Calculated properties

When a neutral Fe-site vacancy (V_Fe) in LiNbO3-type FeScO3 in R3c (40-atom cell) is calculated with DFT-PBE, the mean outward shift of the defect site's first shell of neighbours is 0.201 Å and the largest shift of a host atom is 0.272 Å.
When a neutral N-site vacancy (V_N) (site 5 of 8) in SiGe5N8 in Pm (28-atom cell) is calculated with DFT-r2SCAN, the mean outward shift of the defect site's first shell of neighbours is -0.112 Å and the largest shift of a host atom is 0.161 Å.
We ran DFT-PBE on a neutral Lu-site vacancy (V_Lu) in hexagonal LuSi2 (36-atom cell) and found that its mean outward shift of the defect site's first shell of neighbours is -0.075 Å and its largest shift of a host atom is 0.106 Å.
When a neutral Se-site vacancy (V_Se) (next to 2 S) in SeS in P2 (24-atom cell) is calculated with PBE+D3(BJ), the mean outward shift of the defect site's first shell of neighbours is -0.032 Å and the largest shift of a host atom is 0.217 Å.
We ran DFT-PBE on neutral Li on the Ru site (Li_Ru) in Sn4RuLi in I4/mcm (24-atom cell) and found that its mean outward shift of the defect site's first shell of neighbours is 0.055 Å and its largest shift of a host atom is 0.082 Å.
When a neutral N-site vacancy (V_N) in Ga4P3N in P-43m (32-atom cell) is calculated with DFT-PBE, the mean outward shift of the defect site's first shell of neighbours is 0.224 Å and the largest shift of a host atom is 0.224 Å.
When a neutral N vacancy (next to 6 Hf) in Hf2ZrCN2 in P3m1 (24-atom cell) is calculated with DFT-PBEsol, the mean outward shift of the defect site's first shell of neighbours is 0.040 Å and the largest shift of a host atom is 0.043 Å.
We ran rVV10 on a neutral Ge-site vacancy (V_Ge) in GeSe in Pnma (under +2% of biaxial strain in the (100) plane, 32-atom cell) and found that its mean outward shift of the defect site's first shell of neighbours is -0.101 Å and its largest shift of a host atom is 0.357 Å.
When a neutral Ti-site vacancy (V_Ti) in Ru2NbTi in P4/mmm (32-atom cell) is calculated with DFT-PBE, the mean outward shift of the defect site's first shell of neighbours is 0.022 Å and the largest shift of a host atom is 0.089 Å.
When a neutral Au-site vacancy (V_Au) in AuPd in R-3m (32-atom cell) is calculated with DFT-PBEsol, the mean outward shift of the defect site's first shell of neighbours is -0.051 Å and the largest shift of a host atom is 0.071 Å.
When neutral Zr on the Mn site (Zr_Mn) in cubic Laves phase Mn2Zr (24-atom cell) is calculated with DFT-PBEsol, the mean outward shift of the defect site's first shell of neighbours is 0.118 Å and the largest shift of a host atom is 0.118 Å.
We ran DFT-PBE on a neutral Cd vacancy in CdO in Fm-3m (32-atom cell) and found that its mean outward shift of the defect site's first shell of neighbours is 0.181 Å and its largest shift of a host atom is 0.181 Å.
We ran DFT-PBE on neutral P on the Be site (P_Be) in BeK4PAs in R3m (28-atom cell) and found that its mean outward shift of the defect site's first shell of neighbours is -0.049 Å and its largest shift of a host atom is 0.395 Å.
When a neutral Nb vacancy in Nb3Rh in Pm-3n (32-atom cell) is calculated with DFT-PBEsol, the mean outward shift of the defect site's first shell of neighbours is -0.027 Å and the largest shift of a host atom is 0.168 Å.
We ran DFT-PBE on a neutral Nb-on-Ta antisite (site 2 of 2) in TiTa2NbC4 in R3m (32-atom cell) and found that its mean outward shift of the defect site's first shell of neighbours is 0.011 Å and its largest shift of a host atom is 0.011 Å.
We ran DFT-PBEsol on a neutral Hg vacancy in CdHgSTe in R3m (28-atom cell) and found that its mean outward shift of the defect site's first shell of neighbours is -0.059 Å and its largest shift of a host atom is 0.316 Å.
When a neutral Nb-site vacancy (V_Nb) in NbAlO4 in Pnc2 (48-atom cell) is calculated with DFT-PBEsol, the mean outward shift of the defect site's first shell of neighbours is 0.178 Å and the largest shift of a host atom is 0.526 Å.
When a neutral C-site vacancy (v_C) in NbVC2 in R-3m (28-atom cell) is calculated with DFT-PBE, the mean outward shift of the defect site's first shell of neighbours is 0.129 Å and the largest shift of a host atom is 0.170 Å.
When a neutral Se-site vacancy (V_Se) (next to 3 W) in MoWSe4 in P-6m2 (24-atom cell) is calculated with r2SCAN+D3(BJ), the mean outward shift of the defect site's first shell of neighbours is -0.078 Å and the largest shift of a host atom is 0.094 Å.
When neutral Se on the Pb site (Se_Pb) in CdPbSSe in R3m (28-atom cell) is calculated with rVV10, the mean outward shift of the defect site's first shell of neighbours is 0.164 Å and the largest shift of a host atom is 0.349 Å.
When a neutral Na vacancy (site 2 of 2) in Na4SeSO8 in F222 (28-atom cell) is calculated with DFT-r2SCAN, the mean outward shift of the defect site's first shell of neighbours is 0.100 Å and the largest shift of a host atom is 0.202 Å.
We ran DFT-r2SCAN on neutral Sb on the Hf site (Sb_Hf) in GaHf2Sb3 in P-4m2 (24-atom cell) and found that its mean outward shift of the defect site's first shell of neighbours is 0.110 Å and its largest shift of a host atom is 0.236 Å.
When a neutral Li-site vacancy (V_Li) in NiPtMg4Li2 in R-3m (32-atom cell) is calculated with DFT-PBE, the mean outward shift of the defect site's first shell of neighbours is -0.113 Å and the largest shift of a host atom is 0.142 Å.
When a neutral Zn vacancy (site 3 of 3) in Zn5S3Te2 in C2 (40-atom cell) is calculated with DFT-PBEsol, the mean outward shift of the defect site's first shell of neighbours is -0.259 Å and the largest shift of a host atom is 0.570 Å.